Calculated properties

* the reaction Mo(CH2CHCH2)(CO)* → Mo(CH2CHCH2)* + CO* on Mo(110): RPBE//rev-vdW-DF2 (remark: this method puts whole depositions too far uphill) surface reaction energy ΔE, each adsorbate in its own cell 0.66 eV
* amorphous In-Ga-Zn oxide (In:Ga:Zn = 2:1:1), In atom (bonded to 6 O; 2.69 Å from the defect) at interstitial H (charge -1; as a hydroxyl; nearest metals In at 2.6 Å, In at 2.7 Å, Zn at 2.8 Å, Ga at 2.8 Å and Zn at 3.2 Å): LAK on r2SCAN geometries (remark: such values missed their lab check, which had only other elements; a learned potential made the glass; it may ionize in a larger cell; metals trap two of the electrons, and in HSE06 such forms are almost never as stable as charge +1) ¹¹⁵In quadrupole coupling C_Q (eQV_zz/h) 286 MHz
* CH3NH2(a) → CH3(a) + NH2(a) at the Al-terminated Al3Ti(110) surface: harmonic transition-state theory on r2SCAN+rVV10//rev-vdW-DF2 (remark: the same calculation in rev-vdW-DF2 missed its lab check on barriers; may include the slab's own magnetism) base-10 logarithm of the forward reaction rate constant in s⁻¹ at 200 °C -4.4, base-10 logarithm of the forward reaction rate constant in s⁻¹ at 300 °C -1.1, base-10 logarithm of the forward reaction rate constant in s⁻¹ at 400 °C 1.2, log10 of the backward rate constant in site⁻¹ s⁻¹ at 300 °C and unit coverages -7.8, log10 of the reactive sticking coefficient at 300 °C -8.2
* amorphous solid Ir35Si65, from a melt-quench simulation: PBEsol (remark: a learned potential made the glass) representative Ir-to-nearest-Ir distance 2.87 Å, typical Ir–Si distance (closest Si to each Ir) 2.36 Å, representative Si-to-nearest-Si distance 2.46 Å
* SOCl2 adsorbed on the amorphous SiO2 surface carrying 4.1 OH per square nanometre, associative (non-dissociative) adsorption at 0.69 nm⁻²: r2SCAN+rVV10 (remark: one small patch, and a learned potential made the glass; the surface is metastable, as it has a lower form) net charge of the adsorbed species by Bader partitioning 0.01 e, vacuum-level change caused by the adsorbate 0.18 eV
* cubic gallium monophosphide, H interstitial defect (H_i), defect charge +1, concentration 1e20 cm⁻³, carrier-phonon scattering not included: PBEsol (partly with r2SCAN force constants) + T-matrix and Boltzmann transport (remark: the same calculation in r2SCAN missed its lab check on dopants that give free carriers; the defect's scattering is probably a little low; rough, as an atom is too loosely held to be harmonic) κL at 200 K 39.5 W/(m K), κL at 400 K 23.8 W/(m K), κL at 600 K 17.3 W/(m K)
* antiperovskite La3InN, structure optimized with r2SCAN: r2SCAN + Boltzmann transport with a constant mean free path (remark: not checked against measurements; without dispersion, so weakly bound layers or chains may lie too far apart) transverse orbital magnetoresistance Δρ/ρ at Bλ = 100 T nm (averaged over three axes) 1.3 %, transverse orbital magnetoresistance Δρ/ρ at Bλ = 1000 T nm (averaged over three axes) 23 %, orbital LMR at B × MFP = 100 T nm (mean of three axes) 0.40 %, orbital LMR at B × MFP = 1000 T nm (mean of three axes) 3.6 %
* the gas-phase dissociation Ni(NMe2)2⁺ → Ni(NMe2) + NMe2⁺: ωB97M-V//ωB97X-D3(BJ) (remark: not checked against measurements; a ground state's spin is unsure; spin-contaminated; the ion is taken intact, though it has a lower isomer) E_diss at 0 K 4.86 eV
* amorphous Si3N4 with 4.3 NH2 and 4.3 NH per nm², reaction N-H* + Ge2H6 → N-GeH3* + GeH4, 1.16 nm² cell, gas at 10 Pa: transition-state theory on r2SCAN+rVV10 (remark: not checked against measurements; its edge-sharing tetrahedra may be unusually reactive; one patch of a glass that a learned potential made; the slab has a lower form) EA (Arrhenius) for volatile product desorption at 250 °C 0.19 eV, log10 of the product desorption prefactor in s⁻¹ (250 °C) 14.5, decadic logarithm of the rate constant for release of the gaseous product from the surface in s⁻¹ at 250 °C 12.6
* Si at the symmetric tilt GB in hcp Ru with boundary plane (10-13) and tilt axis [1-210], solute coverage of 1.5 nm⁻²: RPBE (remark: the same calculation in r2SCAN missed its lab check) energy change on moving the solute from its most stable bulk Ru site to the most stable segregation site (negative if bound) -0.66 eV
* sublimation 1/2 Ga2(C7H17N2)2H4(s) → GaC7H19N2(g) (C7H17N2 has SMILES CN(C)CC(C)(C)C[NH-]), molecular solid, P21/c, 2 f.u. per primitive cell: r2SCAN-D4//rev-vdW-DF2 (remark: the same calculation in rev-vdW-DF2 missed its lab check on differences between like compounds) static-lattice sublimation energy 115.5 kJ mol⁻¹, sublimation enthalpy at 298 K from the static energy with a −2RT correction 110.6 kJ mol⁻¹
* amorphous Al2O3 with 7.2 OH per nm², Mo(CO)6 adsorbed on a full inhibitor layer of benzotriazole (bound by benzotriazole + OH* → C6H4N3* + H2O; 3.6 per nm²), 1.11 nm² cell, gas at 10 Pa: transition-state theory on ωB97M-V//r2SCAN+rVV10 (remark: not checked against measurements; one patch of a glass that a learned potential made; the slab has a lower form; with estimated vibrations) log10(θ) at adsorption-desorption equilibrium for the intact molecule, 250 °C, reactions ignored -6.9
* Si(100)-(2×1):H with one H per dimer atom, reaction Si-H* + Si2H6 → Si-SiH3* + SiH4, A = 1.18 nm², P = 10 Pa: transition-state theory on rev-vdW-DF2//r2SCAN+rVV10 (remark: this method missed its lab check on sticking probabilities) Ea(from adsorbed state, 250 °C) in the Arrhenius rate law 2.08 eV, decadic logarithm of the rate coefficient in s⁻¹ for reaction out of the adsorbed state at 250 °C -7.6, base-10 logarithm of the reverse rate coefficient in s⁻¹ at 250 °C -9.9, log10 of the probability of reaction per gas-surface collision at 250 °C -20.8
* antipolar orthorhombic Hf0.5Zr0.5O2 (space group Pbca) in which aluminum substitutes for 3.12% of the cations and fluorine for 1.56% of the anions, unstressed, disorder represented by a single Zr16Hf15AlO63F quasirandom cell: r2SCAN+rVV10 (remark: not checked against measurements) short lattice constant of the pseudocubic cell 5.005 Å, intermediate axis length of the pseudocubic unit cell 5.060 Å, maximum pseudocubic lattice parameter 5.231 Å
* polar orthorhombic (Pca21) ZrO2 with Ga on 3.12% of the cation sites and Ta on 3.12% of the cation sites, stress-free, one quasi-random Zr30GaTaO64 cell, single domain, axis 1 the long one and 3 along the polarization as counted from fluorite: r2SCAN+rVV10 (remark: not checked against measurements) piezo coefficient d33 -2.6 pm/V, piezo coefficient d31 -4.0 pm/V, piezo coefficient d32 -3.3 pm/V, piezo coefficient d15 -3.7 pm/V, piezo coefficient d24 9.4 pm/V, d33,f (clamped film, along c) -4.75 pm/V
* reduced-density amorphous InGaZnO4 (ρ = 4.75 g cm⁻³), O atom (bonded to 2 In and 1 Zn; 2.51 Å from the defect) at interstitial H (charge -1; as H on metal; nearest metals In at 1.9 Å, Zn at 1.9 Å, In at 2.3 Å, Ga at 3.1 Å and In at 3.3 Å): LAK on r2SCAN geometries (remark: such values missed their lab check; a learned potential made the glass; usually not the lowest form at this charge; includes a lasting rearrangement of the glass) ¹⁷O quadrupolar coupling constant C_Q 3.54 MHz
* clean CoSi2(111) with the surface stacking sequence Si/Co/Si, Co atom (in C2CoNO3; bonded to N and 2 C, and to Si and Co of the surface) of reacted Co(CO)3(NO) (split into C2CoNO3 (on Co and Si) and CO (on Co)), adsorbate coverage of 0.91 per nm²: r2SCAN ΔSCF on r2SCAN+rVV10 geometries (remark: its lab check passed, but had no case like this; other products may be lower; less sure for a transition metal in a compound) Co 2p3/2 CLS relative to the substrate component 1.41 eV, Co 2p3/2 BE shift from the substrate line (initial-state part only) 1.46 eV, Co 2p3/2 core-level shift from the substrate line (final-state part only) -0.05 eV
* the reaction SiF4* → SiF3* + F* on Ir(211) precovered with 16.4 Si per nm², 1.09 nm² cell: harmonic transition-state theory on optB88-vdW//rev-vdW-DF2 (remark: the same calculation in rev-vdW-DF2 missed its lab check on clean surfaces' barriers; the layer is metastable) log10 of the reactive sticking coefficient at 300 °C -7.0
* aqueous-phase scission of the silicon–oxygen bond in Si(OH)F2-OSiH3 (a molecular model for SiO2) by the NH2O⁻ ion, microsolvated by 3 extra waters, 1 mol/L etchant, associative route: LC-ωPBE-D3(BJ)/SMD//B3LYP-D4 (remark: this method missed its lab check; the change with temperature is unreliable) base-10 logarithm of the per-bond Eyring rate in s⁻¹ at 80 °C and an etchant concentration of 1 mol L⁻¹ 2.4
* rhombohedral aluminum trifluoride, Cl incorporated on the F sublattice (Cl_F), optimal growth conditions for doping, Cl at -2.37 eV and F at -5.17 eV on a chemical-potential scale where the pure elements are 0: r2SCAN with HSE06 band edges (remark: the defect may not keep this charge in a larger cell; an unsure finite-size correction; not checked against measurements) formation energy E_f of the defect with charge +4 for a Fermi level at the top of the valence band -1.09 eV, formation energy E_f of the defect with charge +3 for a Fermi level at the top of the valence band -1.55 eV
* non-crystalline In–Ga–Zn oxide with [In]:[Ga]:[Zn] = 10:1:1, O atom (bonded to 3 In and 1 Zn; 3.55 Å from the defect) at interstitial H (charge -1; as a hydroxyl; nearest metals In at 2.6 Å, In at 2.6 Å, In at 2.6 Å, In at 2.7 Å and In at 3.4 Å): HSE06 on r2SCAN geometries (remark: such values missed their lab check; a learned potential made the glass; it may ionize in a larger cell; metals trap two of the electrons, and in HSE06 such forms are almost never as stable as charge +1) ¹⁷O quadrupolar coupling constant C_Q -1.26 MHz
* a-InGaO (In:Ga = 1:1), metal atom (of those within 4 Å) whose 1s level changes most at an O vacancy (charge +2): LAK ΔSCF on r2SCAN geometries (remark: not checked against measurements; a learned potential made the glass; without the cell's charged background, about 0.2 eV higher per unit of positive charge; some sites include a lasting rearrangement of the glass) Ga 2p BE shift vs. the defect-free film's Ga mean (average of 6 Ga sites) -0.02 eV, min. ΔBE(Ga 2p) (6 Ga sites, vs. mean Ga BE of the defect-free film) -0.70 eV, Ga 2p BE shift vs. the defect-free film's Ga mean (highest of 6 sites occupied by Ga) 0.57 eV, In 3d BE shift vs. the defect-free film's In mean (average of 10 In sites) 0.21 eV, min. ΔBE(In 3d) (10 In sites, vs. mean In BE of the defect-free film) -0.66 eV, In 3d BE shift vs. the defect-free film's In mean (highest of 10 sites occupied by In) 0.88 eV
* cubic carbon (space group Fd-3m, cubic), slip by 1/2[1-10] on the (111) plane, shuffle set, 3% compressive strain normal to the slip plane, including work against the constant normal stress: LDA on r2SCAN geometries (remark: not checked against measurements) unstable stacking-fault energy, relaxed only along the normal 11080 mJ/m²
* baddeleyite-type hafnium dioxide, Mn incorporated on the Hf sublattice (Mn_Hf), N↑ − N↓ equivalent to 4 μB at q = +1 and 3 μB at q = 0: DD-r2SCAN (remark: the spin is unsure; the host itself traps this carrier about as well) (+1/0) charge transition level above the VBM 1.01 eV, donor ionization energy (+1/0) 5.57 eV
* Al3Sc (space group Pm-3m), Mg on Al's site, rich limits set by the pure elements or spontaneous vacancies, ignoring other compounds: PBEsol on r2SCAN geometries (remark: not checked against measurements) solution energy of Mg under Al-rich conditions, relative to bulk Mg 0.50 eV, solution energy of Mg under Sc-rich conditions, relative to bulk Mg -0.13 eV
* vacancy-compensated La-doped Hf0.5Zr0.5O2 in the antipolar Pbca structure, 6.25% La on cation sites, 1.56% V_O on O sites, on a (001) polar-phase template at +2% epitaxial strain, in its own energetically favored orientation, one Hf15Zr15La2O63 quasirandom configuration: PBEsol (remark: not checked against measurements) relative energy with respect to the ferroelectric Pca2_1 film -15.9 meV per formula unit
* one Sr atom on free-standing monolayer 1H-TaS2 with one Ta vacancy: r2SCAN+rVV10 on rev-vdW-DF2 geometries (remark: this method missed its lab check; noisy, as this method makes the sheet falsely magnetic) adsorption energy at the most stable site, relative to the isolated atom (positive = bound) 5.94 eV, energy relative to an adatom on the pristine sheet at its deepest site -0.94 eV
* reaction 11 Al(C2H5)3(g) + RuF5(g) → RuAl6(s) + 5 Al(C2H5)2F(g) + 23/2 C2H4(g) + 23/2 C2H6(g): ωB97M-V with measured sublimation enthalpies and rev-vdW-DF2's formation energy of the solid (remark: this method missed its lab check) change in enthalpy on reaction, ΔH, at 298 K -12.91 eV
* the 180° domain wall on (010) in polar orthorhombic (Pca21) Hf0.750Ce0.250O2, with the tetragonal pattern reversed and the polar layers in register, which is locally Pbca, one random arrangement of 168 sites: HSE06 on r2SCAN+rVV10 geometries (remark: not checked against measurements) domain wall formation energy per unit area 12 mJ/m², mean barrier for the wall to move one step, held flat (with oxygen crossing the cation plane) 387 mJ/m²
* diamond-cubic Ge (space group Fd-3m), N on Ge's site next to interstitial O, at the measured lattice, charge -1, atom: N with 3 Ge at 1.90 to 1.95 Å, part of the defect: PBEsol ΔSCF on r2SCAN geometries (remark: such values missed their lab check; one k-point can split like atoms by about 0.3 eV) N 1s core-level binding energy shift relative to substitutional N on the Ge site in charge state -1 -0.08 eV
* single gas-phase pair of neutral Ne and Ta atoms, lowest-lying state found, unrestricted orbitals: scalar-relativistic r2SCAN number of unpaired electrons (nα − nβ) at r = 0.6 Å 1, number of unpaired electrons (nα − nβ) at r = 0.7 Å 1, number of unpaired electrons (nα − nβ) at r = 0.8 Å 1, number of unpaired electrons (nα − nβ) at r = 0.9 Å 1, number of unpaired electrons (nα − nβ) at r = 1 Å 1, number of unpaired electrons (nα − nβ) at r = 1.1 Å 1
* single Ir-for-Si substitution 2.5 Å under the mixed Ni–Si termination of NiSi(111), unit cell with b < a < c, Ir leaves the site during geometry optimization: BEEF-vdW on rescaled rev-vdW-DF2 geometries (remark: the same calculation in rev-vdW-DF2 missed its lab check on pure metals; a whole plane shifted sideways, so it may depend on the slab's size) reaction energy ΔE for host + Ir(s) → Ir-substituted host + Si(s) 1.07 eV, segregation energy relative to the equivalent site 4.9 Å below the surface (negative if this site is favored) -0.77 eV